DFT results

## Mg₂GeSiO₆ (space group R3), R3 order with 75% unlike pairs
PBE results
energy relative to the R3 order with 25% unlike pairs: 72.91 meV/atom